First-principles data

formula, symmetry, system, theory, remark, result
methyl-functionalized amorphous SiO2 (model of SiOCH) with 2.8 Si-CH3/nm² and 1.4 OH/nm², -, "reaction O-H* + HfCp(OMe)3 → O-Hf(C5H5)(OMe)2* + MeOH (HfCp(OMe)3 = (cyclopentadienyl)trimethoxohafnium), 10 Pa gas pressure, 1.45 nm² cell", transition-state theory on ωB97M-V//r2SCAN+rVV10, r2SCAN+rVV10 missed its lab check on sticking probabilities; one patch of a glass that a learned potential made; the slab may have a lower form, "log10 of the net rate per site in s⁻¹ at 150 °C, ignoring competing reactions 4.1; log10 of the net rate per site in s⁻¹ at 250 °C, ignoring competing reactions 3.3; log10 of the net rate per site in s⁻¹ at 350 °C, ignoring competing reactions 2.1; log10 of the net rate per site in s⁻¹ at 450 °C, ignoring competing reactions 1.2"
reaction Ir(CH2CHCCH2)(Cp)* → Ir(Cp)* + CH2CHCCH2* on Ir(111), -, -, rev-vdW-DF2, -, "Ir-C bond length in the transition state (breaking bond) 2.50 Å; abs(ν_imag) at the TS, rigid slab 99 1/cm; q_Bader(ads) at the TS 0.03 e; ZPE difference between transition state and initial state -0.02 eV"
pristine am-InGaZnO4 surface, -, "O atom (in HO2; bonded to O, and to Zn of the surface; accepting an H bond from O) of reacted H2O2 (split into HO2 (on Zn) and H (on O)), coverage = 0.86/nm2", r2SCAN ΔSCF on r2SCAN+rVV10 geometries, "not checked against measurements; one small patch, and a learned potential made the glass; other products may be lower; less sure, as electrons probably drifted into a level that the hole pulls down", O 1s XPS chemical shift vs. O bonded to both H and O in the free H2O2 molecule -2.78 eV; final-state (screening) part of the O 1s shift (relative to O bonded to H and O in gaseous H2O2) -2.95 eV
baddeleyite-type hafnium oxide, -, "Ni replacing Hf, charge state 0, total spin 1, approximate point group C1", PBEsol on HSE06 geometries, the ground state is unsure; not a gapped ground state in this method, total spin-up minus spin-down population of the Hf atoms -0.01 electrons; total spin-up minus spin-down population of the Ni atoms 0.92 electrons; total spin-up minus spin-down population of the O atoms 1.09 electrons
polar orthorhombic (Pca21) ZrO2 with La on 12.5% of the cation sites and Ta on 12.5% of the cation sites, -, "fully relaxed, one Zr24La4Ta4O64 special quasirandom structure (SQS), single-domain, x_1 along the long axis and x_3 along P, with P referenced to fluorite", PBEsol, not checked against measurements; the polar phase is strongly distorted; functionals disagree widely, "piezoelectric strain coefficient d33,f of a laterally clamped film, along c -23.98 pm/V"
gas-phase dissociative ionization e⁻ + SiH2(NEt2) → SiH2 + NEt2⁺ (rearranged) + 2 e⁻, -, -, PBE0-D3(BJ)//ωB97X-D3(BJ), not checked against measurements, thermochemical threshold Eth(0 K) 8.19 eV
the aqueous cleavage of the Si-O bond of Si(NH2)3-OSiH3 (a cluster model of silicon oxynitride) by HF with H3O⁺, -, "3 further explicit waters, etchant at 1 mol/L, its parts already together, an alternative to the lowest path found, associative path", r2SCAN-D4/SMD//B3LYP-D4, this method missed its lab check, "free energy of activation ΔG_act (25 °C, max. rise from reactants or any prior minimum) 99.0 kJ/mol"
Pmmn Cu3Al(100) under a thin melt-quenched TiN layer, -, "layer of 43 atoms per nm², mean of 2 samples, 92 Å² surface cell, with the a axis shorter than b", r2SCAN, "not checked against measurements; a learned potential made the layer; so thin a layer can crystallize, which makes the result depend on the cell", share of surface-reflected electrons that conserve k∥ 0.40; electron band-switching probability on reflection 0.68
Al2O3, R-3c, "cleavage on the (01-12) plane, corundum-type structure, cut between atomic planes 1.35 Å apart, with O outermost on both sides", r2SCAN, on a k-mesh that may miss the band edges, theoretical Eg (rigid opening δ = 1.05 Å) 4.52 eV; theoretical Eg (rigid opening δ = 1.4 Å) 3.90 eV; theoretical Eg (rigid opening δ = 1.9 Å) 3.40 eV; theoretical Eg (rigid opening δ = 2.6 Å) 3.16 eV; theoretical Eg (rigid opening δ = 3.6 Å) 3.20 eV
"Mo–Pb pair (neutral atoms, isolated)", -, "different orbitals for different spins, lowest state found", scalar-relativistic r2SCAN, -, net number of unpaired spins at a separation of 0.4 Å 2; net number of unpaired spins at a separation of 0.45 Å 4; net number of unpaired spins at a separation of 0.6 Å 0.00; net number of unpaired spins at a separation of 0.7 Å 0.00; net number of unpaired spins at a separation of 0.8 Å 0.00; net number of unpaired spins at a separation of 0.9 Å 0.00
CpH adsorbed on Si-terminated tetragonal MoSi2(112), -, -, rev-vdW-DF2, this method missed its lab check, "chemisorption or physisorption energy (negative if bound) -1.83 eV; E_f (vs. CH4(g), H2(g)) 4.17 eV"
clean Si(001)-(2×1) surface, -, "band of the rock of SiH3 bonded to C (the higher in wavenumber of 2 such; 2 modes per cell) at the reacting site after the step SiH4(g) → SiH3* + H* (at the two atoms of one dimer (bare Si and bare C)), supercell cross-section 2.4 nm²", r2SCAN+rVV10, "not checked against measurements; this method's intensities are noisy on Si and Ge, and weak ones by twofold or more; the structure has an imaginary mode, so may not be a minimum; the product may have lower forms", infrared band strength per cell for out-of-plane polarisation 2.9 km/mol
3C-silicon carbide, -, interstitial Ti, HSE06, a lower state may be missing; less sure for a partly filled d or f shell; this method missed its lab check, (4+/3+) CTL above the VBM 0.80 eV; (4+/3+) CTL below the CBM 1.42 eV; (3+/2+) CTL above the VBM 1.20 eV; (3+/2+) CTL below the CBM 1.02 eV; (2+/+) CTL above the VBM 1.66 eV; (2+/+) CTL below the CBM 0.56 eV
unsupported single-layer h-BN containing one B monovacancy (V_B) with a single O atom on it, -, as landed, r2SCAN+rVV10, -, distance from the centre plane of the sheet 0.69 Å; net Bader charge of oxygen -0.34 e; magnetic moment in the PAW sphere of O 0.11 μB; minimum O(guest)–N(sheet) distance 1.45 Å; greatest distance by which a membrane atom is displaced 0.72 Å; total spin magnetic moment 1 μB
Mo adatom on freestanding h-BN monolayer with one missing hexagonal ring (six atoms), -, -, rev-vdW-DF2 on r2SCAN+rVV10 geometries, the same calculation in r2SCAN+rVV10 missed its lab check, "adsorption energy at the most stable site, relative to the isolated atom (positive = bound) 6.03 eV; relative energy of the deepest site (zero: adatom on pristine sheet) -5.77 eV"
RhCl(PF3)2* → RhCl(PF3)* + PF3* on NH-precovered Rh(111) (5.7 NH/nm²), -, cell cross-section 1.57 nm^2, rev-vdW-DF2, "the barrier may be too high, as the path starts above the reactants' lowest state; an earlier saddle may be higher", "Rh-F bond length in the transition state (breaking bond) 2.42 Å; abs(ν_imag) at the TS, rigid slab 45 1/cm; q_Bader(ads) at the TS -0.59 e; ZPE difference between transition state and initial state -0.02 eV"